GGA-PBEsol gives Ca₂NiN₂ in C2/m, monoclinic (uniaxial [010] strain of -1%) a DOS within ~0.2 eV of E_F of 0.409 states/eV per atom, a strain energy of 0.834 meV per atom and an axial stress under uniaxial loading (tensile positive) of -1.777 GPa. TM gives Au₈Al in C2/m, monoclinic (remark: doubtful) a DOS within ~0.2 eV of E_F of 0.323 states/eV per atom. HSE06 hybrid DFT predicts that TaW₂Pb in Ama2, orthorhombic has a DOS within ~0.2 eV of E_F of 0.368 states/eV per atom. HSE06 hybrid DFT predicts that W2MoCo3 in Pmm2 (at 1.5 GPa) has a DOS within ~0.2 eV of E_F of 0.611 states/eV per atom. OFR2 predicts that Hf₃PbO in Cmcm, orthorhombic has a DOS within ~0.2 eV of E_F of 0.548 states/eV per atom. MS2 predicts that SrPdZnAs₂ in I4̄m2, tetragonal has a DOS within ~0.2 eV of E_F of 0.453 states/eV per atom. AM05 predicts that Co₃Ni in P6̄m2, hexagonal has a DOS within ~0.2 eV of E_F of 0.982 states/eV per atom, an average band velocity magnitude at E_F of 2.996 10⁵ m/s, a spin polarization ratio near the Fermi energy of -67.08 % and a largest atomic spin magnetic moment of 1.577 Bohr magnetons. HSE06 hybrid DFT gives Ge₆SiC in P3m1, trigonal (-3.6% (0001) biaxial strain) a DOS within ~0.2 eV of E_F of 0.057 states/eV per atom. GGA-PBEsol predicts that InPbSb in P6₃mc, hexagonal (+1.5% (0001) biaxial strain) (remark: doubtful) has a DOS within ~0.2 eV of E_F of 0.422 states/eV per atom. N12 predicts that Ta₃Co₃Al₂ in R32, rhombohedral has a DOS within ~0.2 eV of E_F of 0.773 states/eV per atom. SCAN predicts that VRh in P4/mmm (at 12 GPa) has a DOS within ~0.2 eV of E_F of 0.960 states/eV per atom and an average band velocity magnitude at E_F of 4.795 10⁵ m/s. DFT-LDA predicts that HgGeBi2 in I-42d has a DOS within ~0.2 eV of E_F of 0.168 states/eV per atom. r2SCAN meta-GGA gives B₂AsN in R3m, rhombohedral a DOS within ~0.2 eV of E_F of 0.036 states/eV per atom. DFT-LDA gives WCo₇ in Fm3̄m, cubic (+2% (001) biaxial strain) a DOS within ~0.2 eV of E_F of 1.176 states/eV per atom, a spin polarization ratio near the Fermi energy of -27.67 %, a largest atomic spin magnetic moment of 1.645 Bohr magnetons, a magnetocrystalline anisotropy energy (MAE, easy axis positive) of -0.062 meV per atom, a magnetocrystalline anisotropy energy density (positive for an easy axis) of -0.938 MJ/m³ and an orbital contribution to the magnetic moment of the most magnetic element of 0.047 Bohr magnetons. vdW-DF3-opt2 gives RhGa2 in P4/mmm a DOS within ~0.2 eV of E_F of 0.539 states/eV per atom and an average band velocity magnitude at E_F of 5.940 10⁵ m/s. GGA-PBEsol gives CoFeAs in P4/nmm, tetragonal a DOS within ~0.2 eV of E_F of 0.622 states/eV per atom, a spin polarization ratio near the Fermi energy of -55.00 %, a VRH shear modulus G of 74.45 GPa, a Young's modulus (Voigt–Reuss–Hill average) of 197.1 GPa, an elastic stiffness c11 of 255.5 GPa and an elastic stiffness c12 of 147.3 GPa. GGA-PBEsol gives alpha-ThSi2-type CaSi₂ a DOS within ~0.2 eV of E_F of 0.264 states/eV per atom. rSCAN predicts that Cd₅S₃SeTe in R3m, rhombohedral has a DOS within ~0.2 eV of E_F of 0.111 states/eV per atom. GGA-PBEsol predicts that Zr₂Ni₄GaSb in P3̄m1, trigonal (uniaxial [11̄00] strain of +1%) has a DOS within ~0.2 eV of E_F of 0.553 states/eV per atom, a strain energy of 0.897 meV per atom and an axial stress under uniaxial loading (tensile positive) of 1.902 GPa. LAK predicts that Sr₃PtAl₂InPb₂ in Amm2, orthorhombic has a DOS within ~0.2 eV of E_F of 0.365 states/eV per atom. optB88-vdW predicts that Cu₃Al₅ in C2/m, monoclinic (under 16 GPa) has a DOS within ~0.2 eV of E_F of 0.304 states/eV per atom. r²SCAN+rVV10 gives FeIn2SnO6 in R3 (remark: doubtful: the run may have ended in a false, metastable or unconverged electronic or spin state) a DOS within ~0.2 eV of E_F of 0.480 states/eV per atom and a spin polarization ratio near the Fermi energy of -94.69 %. MS-B86bl gives CeRu2CP in Cmcm a DOS within ~0.2 eV of E_F of 1.081 states/eV per atom. r²SCAN+rVV10 predicts that V₂Pd₃Au₃ in Fmmm, orthorhombic has a DOS within ~0.2 eV of E_F of 0.568 states/eV per atom, a spin polarization ratio near the Fermi energy of 86.35 % and a largest atomic spin magnetic moment of 2.393 Bohr magnetons. SOGGA predicts that RuMo₄Ni in P3m1, trigonal (under 7.5 GPa) has a DOS within ~0.2 eV of E_F of 0.924 states/eV per atom. LAK predicts that Au₂CuSn in Fm3̄m, cubic (under 6 GPa) has a DOS within ~0.2 eV of E_F of 0.269 states/eV per atom and an average band velocity magnitude at E_F of 9.649 10⁵ m/s. GGA-PBEsol predicts that CrWN₂ in Pmm2, orthorhombic (+1.6% (001) biaxial strain) has a DOS within ~0.2 eV of E_F of 0.641 states/eV per atom, an average band velocity magnitude at E_F of 3.366 10⁵ m/s, a strain energy of 11.90 meV per atom and a mean in-plane stress σ_∥ (positive = tensile) of 13.23 GPa. GGA-PBEsol gives Rh₄Ni₃ in Cm, monoclinic (under 2.5 GPa) a DOS within ~0.2 eV of E_F of 1.603 states/eV per atom, a spin polarization ratio near the Fermi energy of -9.66 % and a largest atomic spin magnetic moment of 0.492 Bohr magnetons. GGA-PBEsol predicts that Ti3VRu4 in P4/mmm has a DOS within ~0.2 eV of E_F of 0.580 states/eV per atom. GGA-PBEsol predicts that Ti₅Al₂C₂N in R3̄m, rhombohedral has a DOS within ~0.2 eV of E_F of 0.393 states/eV per atom. WC gives LiB in P6₃/mmc, hexagonal (lattice parameters set to RhB values) a DOS within ~0.2 eV of E_F of 0.548 states/eV per atom and an average band velocity magnitude at E_F of 5.497 10⁵ m/s. GGA-PBEsol predicts that In₂AlNAs₂ in P3̄m1, trigonal has a DOS within ~0.2 eV of E_F of 0.351 states/eV per atom.